Within LAK on r2SCAN geometries, an In atom (bonded to 6 O; 2.79 Å from the defect) at interstitial H (charge +1; as a hydroxyl; nearest metals Ga at 2.3 Å, Zn at 2.4 Å, Zn at 2.6 Å, In at 2.8 Å and In at 2.8 Å) in InGaZnO₄ in the amorphous phase (remark: such values missed their lab check, which had only other elements; a learned potential made the glass; includes a lasting rearrangement of the glass; the sign means little, as η is near 1) is found to have a quadrupole coupling constant C_Q of ¹¹⁵In of 141 MHz.
An In atom (bonded to 6 O at 2.11 to 2.33 Å) in amorphous In-Ga-Zn oxide (In:Ga:Zn = 3:1:2) (defect-free, quenched sample 7) was studied in HSE06 on r2SCAN geometries (remark: such values missed their lab check, which had only other elements; a learned potential made the glass), where its quadrupole coupling constant C_Q of ¹¹⁵In equals -70 MHz.
Within LAK on r2SCAN geometries, an In atom (bonded to 6 O at 2.07 to 2.45 Å) in non-crystalline In–Ga–Zn oxide with [In]:[Ga]:[Zn] = 2:1:1 (defect-free quenched configuration #6) (remark: such values missed their lab check, which had only other elements; a learned potential made the glass; the sign means little, as η is near 1) is found to have a quadrupole coupling constant C_Q of ¹¹⁵In of 204 MHz.
An In atom (bonded to 6 O at 2.09 to 2.36 Å) in non-crystalline In–Ga–Zn oxide with [In]:[Ga]:[Zn] = 3:1:1 (defect-free quenched configuration #4) was studied in LAK on r2SCAN geometries (remark: such values missed their lab check, which had only other elements; a learned potential made the glass), where its quadrupole coupling constant C_Q of ¹¹⁵In equals -258 MHz.
An In atom (bonded to 5 O at 1.99 to 2.34 Å) in In₂O₃ in the amorphous phase (defect-free quenched configuration #3) was studied in LAK on r2SCAN geometries (remark: such values missed their lab check, which had only other elements; a learned potential made the glass), where its quadrupole coupling constant C_Q of ¹¹⁵In equals -326 MHz.
Within r²SCAN, an In atom (with a share of the trapped electrons; neighbours O at 2.07, 2.11, 2.16 and 2.29 Å; nearest metal Zn at 2.69 Å; 2.02 Å from the defect) at an O vacancy (charge 0; the missing O was bonded to 2 In and 2 Zn; nearest metals Zn at 1.7 Å, In at 1.8 Å, In at 2.0 Å, Zn at 2.4 Å and Zn at 3.1 Å) in non-crystalline In–Ga–Zn oxide with [In]:[Ga]:[Zn] = 5:1:6 (remark: such values missed their lab check, which had only other elements; a learned potential made the glass) is found to have a quadrupole coupling constant C_Q of ¹¹⁵In of -204 MHz and a quadrupolar asymmetry of 0.78.
An In atom (bonded to 4 O at 2.05 to 2.10 Å) in non-crystalline In–Ga–Zn oxide with [In]:[Ga]:[Zn] = 4:1:1 (defect-free quenched configuration #3) was studied in HSE06 on r2SCAN geometries (remark: such values missed their lab check, which had only other elements; a learned potential made the glass), where its quadrupole coupling constant C_Q of ¹¹⁵In equals 69 MHz.
An In atom (bonded to 6 O at 2.14 to 2.30 Å) in non-crystalline In–Ga–Zn oxide with [In]:[Ga]:[Zn] = 2:2:1 (defect-free quenched configuration #1) was studied in LAK on r2SCAN geometries (remark: such values missed their lab check, which had only other elements; a learned potential made the glass), where its quadrupole coupling constant C_Q of ¹¹⁵In equals 135 MHz.
An In atom (bonded to 5 O at 2.04 to 2.16 Å) (the lower in coupling of 2 such) in amorphous In-Ga-O with In:Ga = 1:1 (defect-free quenched configuration #4) was studied in r²SCAN (remark: such values missed their lab check, which had only other elements; a learned potential made the glass; the sign means little, as η is near 1), where its quadrupole coupling constant C_Q of ¹¹⁵In equals -178 MHz and its quadrupolar asymmetry equals 0.97.
Within LAK on r2SCAN geometries, an In atom (bonded to 5 O; 3.10 Å from the defect) at interstitial H (charge -1; as H on metal; nearest metals Zn at 1.8 Å, In at 1.9 Å, Zn at 2.0 Å, Zn at 3.0 Å and In at 3.1 Å) in amorphous In-Zn-O with In:Zn = 1:1 (remark: such values missed their lab check, which had only other elements; a learned potential made the glass; it may ionize in a larger cell; usually not the lowest form at this charge; the sign means little, as η is near 1) is found to have a quadrupole coupling constant C_Q of ¹¹⁵In of -179 MHz.